MoO2Cl2 adsorbed on a full inhibitor layer of butanal (bound by butanal → C4H7O* + ½ H2; 3.8 per nm²), less one molecule per cell, on clean ruthenium (0001) surface (A = 1.57 nm² per cell) was studied in r2SCAN+rVV10, where its shortest Mo–Ru distance between the molecule and the surface (Mo in the molecule, Ru in the surface) equals 2.56 Å, its z(Mo, precursor) − z(top heavy atom, undisturbed layer) equals -2.3 Å and its q_Bader of the adsorbed molecule equals -1.08 e.